When cubic In₂CdS₄ (Fd-3m, no. 227) is calculated with MS2, the mean electron mass is 0.14 m_e. Measurements on it find an electron mass of 0.3 m_e (density-of-states, Seebeck effect).

We ran LDA on zinc-blende ZnSe (F-43m, no. 216) (ε_[001] = +2%, uniaxial) and found that its mean electron mass is 0.08 m_e. When unstrained ZnSe (F-43m) is measured, the electron mass is 0.147 m_e (single crystal, polaron mass, two-photon magnetoabsorption).

When trigonal YLuO₃ (P3m1, no. 156) is calculated with PBEsol (remark: doubtful), the mean electron mass is 0.47 m_e.

When zinc-blende CdS (F-43m, no. 216) (-2.25% equibiaxial strain in (111)) is calculated with LDA, the mean electron mass is 0.12 m_e. When unstrained CdS (hexagonal, P63mc) is measured, the electron mass is 0.21 m_e.

When wurtzite BP (P6₃mc, no. 186) (+2.4% equibiaxial strain in (11-20)) is calculated with GFN1-xTB (tight binding), the mean electron mass is 0.20 m_e. Experimentally, unstrained BP (zincblende, F-43m) has an electron mass of 0.67 m_e (300 K).

When Cu2O (Pn-3m) (+0.5% biaxial strain in the (001) plane) is calculated with MS2, the mean electron mass is 1.00 m_e. In experiments on unstrained Cu2O (Pn-3m), the electron mass is 1 m_e.

When tetragonal ordered Mg₀.₅Zn₀.₅F₂ (I4₁md, no. 109) is calculated with GLLB-SC, the mean electron mass is 0.59 m_e.

When c-BAs (-0.8% equibiaxial strain in (111)) is calculated with optB88-vdW, the mean electron mass is 0.31 m_e.

We ran PBEsol on cubic BeTe (F-43m, no. 216) and found that its mean electron mass is 0.34 m_e.

When hexagonal La2O2S (P-3m1) (+1.5% biaxial strain in the (0001) plane) is calculated with r2SCAN, the mean electron mass is 0.98 m_e.

When orthorhombic ordered Mg₀.₂₅Zn₀.₇₅F₂ (Immm, no. 71) is calculated with PBE+D3(BJ), the mean electron mass is 0.46 m_e.

We ran PBEsol+SOC on rhombohedral ZrSiC₂ (R3m, no. 160) (ε_[0001] = +1.5%, uniaxial) and found that its mean electron mass is 0.49 m_e.

We ran RPBE on cubic BN (F-43m, no. 216) and found that its mean electron mass is 0.39 m_e.

When half-Heusler NiScSb (F-43m, no. 216) is calculated with LDA (VWN) (remark: doubtful: the gap is so narrow that the bands may be inverted), the mean electron mass is 0.83 m_e.

When ScGaN2 (P3m1) is calculated with PW91+SOC, the mean electron mass is 0.22 m_e.

When wurtzite AlN (P63mc) (+4.5% biaxial strain in the (0001) plane) is calculated with PBE, the mean electron mass is 0.27 m_e.

We ran PBEsol on cubic Ag₃RbCl₄ (Pm-3m, no. 221) and found that its mean electron mass is 0.28 m_e.

When rock-salt BaSe (Fm-3m) is calculated with rSCAN, the mean electron mass is 0.42 m_e.

When FeSi-type OsSi (P2₁3, no. 198) is calculated with PBEsol, the mean electron mass is 1.36 m_e.

When rhombohedral In₂ScYN₄ (R-3m, no. 166) is calculated with r2SCAN (remark: doubtful), the mean electron mass is 0.22 m_e.

When T2-MgAl2C2 (P-3m1) (-1% uniaxial strain along [11-20]) is calculated with PBEsol, the mean electron mass is 0.36 m_e.

We ran mBJ on tetragonal ZrO₂ (+3% [110] uniaxial strain, lateral dimensions fixed) and found that its mean electron mass is 0.96 m_e.

When orthorhombic CdTe (Cmc2₁, no. 36) is calculated with PBEsol, the mean electron mass is 0.06 m_e. When CdTe (phase not stated) is measured, the electron mass is 0.096 m_e (zone-centre band edge, estimated for 0 K).

We ran r²SCAN+SOC on 3C-GaP and found that its mean electron mass is 0.32 m_e. As measured, it has an electron mass of 0.25 m_e (n-type, cyclotron mass, B along [100], pulsed-field cyclotron resonance).